Computed values

[HSE06] Cu3SbSe3 (space group Pnma): hole Fermi surface complexity factor (HSE06) = 1.2, HSE06 hole effective mass along the lightest direction = 0.32 m₀, HSE06 hole effective mass along the heaviest direction = 1.21 m₀, minimum vertical separation between the two highest valence bands near the VBM (HSE06) = 0.11 eV, assured Nv*K* for holes (HSE06) = 1.2, assured valence-band density of states effective mass at the HSE06 level = 0.66 m₀
[HSE06] SnCdCu2Te3Se (space group Cm): hole Fermi surface complexity factor (HSE06) = 0.9, HSE06 hole effective mass along the lightest direction = 0.35 m₀, HSE06 hole effective mass along the heaviest direction = 0.91 m₀, minimum vertical separation between the two highest valence bands near the VBM (HSE06) = 0.05 eV, assured Nv*K* for holes (HSE06) = 0.9, assured valence-band density of states effective mass at the HSE06 level = 0.44 m₀
[HSE06] chalcopyrite ZnSiAs2 (space group I-42d): hole Fermi surface complexity factor (HSE06) = 0.9, HSE06 hole effective mass along the lightest direction = 0.27 m₀, HSE06 hole effective mass along the heaviest direction = 0.42 m₀, minimum vertical separation between the two highest valence bands near the VBM (HSE06) = 0.05 eV, assured Nv*K* for holes (HSE06) = 0.9, assured valence-band density of states effective mass at the HSE06 level = 0.33 m₀
[HSE06] Cd3Cu2P10 (space group R3m): hole Fermi surface complexity factor (HSE06) = 5.1, HSE06 hole effective mass along the lightest direction = 0.32 m₀, HSE06 hole effective mass along the heaviest direction = 0.66 m₀, minimum vertical separation between the two highest valence bands near the VBM (HSE06) = 0.73 eV, assured Nv*K* for holes (HSE06) = 5.1, assured valence-band density of states effective mass at the HSE06 level = 1.45 m₀
[HSE06] HgCd2Te2S (space group Cmc21): hole Fermi surface complexity factor (HSE06) = 0.9, HSE06 hole effective mass along the lightest direction = 0.51 m₀, HSE06 hole effective mass along the heaviest direction = 1.12 m₀, minimum vertical separation between the two highest valence bands near the VBM (HSE06) = 0.04 eV, assured Nv*K* for holes (HSE06) = 0.9, assured valence-band density of states effective mass at the HSE06 level = 0.67 m₀
[HSE06] GaCd2CuTe4 (space group I-42m): hole Fermi surface complexity factor (HSE06) = 0.9, HSE06 hole effective mass along the lightest direction = 0.47 m₀, HSE06 hole effective mass along the heaviest direction = 0.51 m₀, minimum vertical separation between the two highest valence bands near the VBM (HSE06) = 0.06 eV, assured Nv*K* for holes (HSE06) = 0.9, assured valence-band density of states effective mass at the HSE06 level = 0.44 m₀
[HSE06] Be2ZnTe3 (space group Imm2): hole Fermi surface complexity factor (HSE06) = 1.1, HSE06 hole effective mass along the lightest direction = 0.28 m₀, HSE06 hole effective mass along the heaviest direction = 0.68 m₀, minimum vertical separation between the two highest valence bands near the VBM (HSE06) = 0.02 eV, assured Nv*K* for holes (HSE06) = 1.1, assured valence-band density of states effective mass at the HSE06 level = 0.43 m₀
[HSE06] SnPtTe (space group P2_13): hole Fermi surface complexity factor (HSE06) = 8.4, HSE06 hole effective mass along the lightest direction = 0.23 m₀, HSE06 hole effective mass along the heaviest direction = 0.23 m₀, minimum vertical separation between the two highest valence bands near the VBM (HSE06) = 0.46 eV, assured Nv*K* for holes (HSE06) = 8.4, assured valence-band density of states effective mass at the HSE06 level = 0.97 m₀